{"compound": "GeMg2Se6Sn", "space_group": "R3", "method": "PBEsol", "frequency of the lowest Γ-point optical mode (negative values denote imaginary frequencies) [cm^-1]": 63.76}
{"compound": "MgPd5", "space_group": "Cmmm", "method": "PBEsol", "frequency of the lowest Γ-point optical mode (negative values denote imaginary frequencies) [cm^-1]": 125.8}
{"compound": "Zr3InN", "space_group": "Pm-3m", "method": "PBEsol", "frequency of the lowest Γ-point optical mode (negative values denote imaginary frequencies) [cm^-1]": 137.9}
{"compound": "H6Mg2Sr", "space_group": "P4/mmm", "system": "pressure: 4 GPa", "method": "optB86b-vdW", "frequency of the lowest Γ-point optical mode (negative values denote imaginary frequencies) [cm^-1]": 170.7}
{"compound": "Mn2N (dimanganese nitride)", "space_group": "P63/mmc", "system": "pressure: 2 GPa", "method": "PBEsol", "frequency of the lowest Γ-point optical mode (negative values denote imaginary frequencies) [cm^-1]": 169.1}
{"compound": "Cu4InLu", "space_group": "F-43m", "method": "SevenNet-0 (machine-learned potential)", "frequency of the lowest Γ-point optical mode (negative values denote imaginary frequencies) [cm^-1]": 94.28}
{"compound": "CNTiV", "space_group": "R3m", "method": "SevenNet-l3i5 (machine-learned potential)", "frequency of the lowest Γ-point optical mode (negative values denote imaginary frequencies) [cm^-1]": 125.9}
{"compound": "Cd2S3SeZn2", "space_group": "P3m1", "method": "PBEsol", "frequency of the lowest Γ-point optical mode (negative values denote imaginary frequencies) [cm^-1]": 28.53}